Calculated properties

- an interstitial O2 molecule in amorphous In-Ga-Zn oxide (In:Ga:Zn = 2:1:3): HISS (remark: a learned potential made the glass; not checked against measurements, and a related check on crystals missed) standard deviation over sites beside voids of the transition level (-1/-2) 0.39 eV